Computed values

DFT (r2SCAN) predicts that Hf2Ni2Ga intermetallic (P4/mbm, No. 127) has a mean Bader basin volume (Hf) of 13.7 Å³, a mean Bader basin volume (Ni) of 16.1 Å³ and a mean Bader basin volume (Ga) of 18.6 Å³.